Computed values

Formula; Symmetry; System; Functional; Remark; Result
Mg3PdZn; -; (110) film, about 9 Å thick (on the ordered crystal's own axes), with In for the outermost Mg; DFT-HSE06; -; D(E) averaged from about 0.2 eV below to about 0.2 eV above E_F 0.303 states/eV per atom
barium magnesium oxide BaMgO2; P3121; Va_Ba^{0}, 36-atom simulation cell; DFT-r2SCAN; -; "mean outward relaxation of the nearest neighbours around the defect 0.308 Å; max. displacement of host atoms 0.341 Å"
MgBi2 intermetallic; C2/m; Va_Bi^{0} (12-fold site), 36-atom simulation cell; HISS; doubtful: the cells may differ in a second way, such as a distortion that only some of them made, so their differences needn't come from the stated change; D(E) averaged from about 0.4 eV below to about 0.4 eV above E_F 0.311 states/eV per atom
CaZn; Pm-3m; (110) surface, 20.4 Å film; DFT-r2SCAN; -; electron work function 3.06 eV
thorium nickel silicide ThNiSi; I41md; (110) facet, film thickness 7.1 Å; DFT-PBEsol; -; D(E) averaged from about 0.2 eV below to about 0.2 eV above E_F 0.944 states/eV per atom
aluminum zirconium selenide AlZrSe; P4/nmm; -; DFT-PBEsol; -; D(E) averaged from about 0.4 eV below to about 0.4 eV above E_F 0.680 states/eV per atom
hafnium zirconium sulfide HfZr2S6; -; Sb_Hf in a sheet, site fraction 1/4; HSE12s; -; conduction band minimum below the vacuum level 6.14 eV
TaWAl6 intermetallic; Cmmm; -; AM05; -; calculated band gap E_g 0.00 eV
Cu3Sc2AlSiSe8; P-4; -; DFT-PBEsol; -; E_f -0.73 eV atom⁻¹
Y2SiSe; I41/amd; (001) facet, film thickness 8.6 Å; DFT-r2SCAN; -; "mean distance to the closest neighbouring atom 2.864 Å; distance between the top and bottom atomic planes of the slab 6.016 Å; minimum nearest-neighbour distance 2.791 Å"
CoAsO4; Pnc2; Ir_Co, site fraction 1/4; DFT-HSE06; -; "calculated max. energy gap near E_F 1.708 eV; calculated energy gap between occupied and unoccupied states 1.708 eV"
Ba2MgS2I2; I4/mmm; (100) surface, 5.0 Å film; DFT-r2SCAN; -; ionization potential 5.80 eV
Ca2PtAu intermetallic; P21/m; (010) facet, film thickness 8.8 Å; DFT-r2SCAN; -; electron work function 2.99 eV
Y2Si2O7; P21/m; Bi substituting for Si (site 1 of 2), 1 in 8; DFT (LDA); -; "net spin magnetic moment per cell 1 μB; maximum atom-resolved spin moment 0.234 μB"
ScNiAl intermetallic; P-62m; -; DFT (LDA); -; calculated band gap E_g 0.00 eV
Rh6CoPt2 intermetallic; C2/m; -; DFT-r2SCAN; -; "D(E) averaged from about 0.2 eV below to about 0.2 eV above E_F 1.226 states/eV per atom; spin polarization ratio near the Fermi energy 7.03 %; maximum atom-resolved spin moment 2.296 μB"